Simulation summary

## Mg4CoO5 (#87), pair: Co Mg
a learned potential results
lowest energy to swap two atoms with a machine-learned force field (MLFF-optimized cells, not reoptimized by DFT): 0.00 eV
lowest alternative site-ordering energy with the crystal as zero, by MLIP on cells optimised with the MLIP and not DFT (smallest cells, or any cell when clearly below zero): 0.0 meV/atom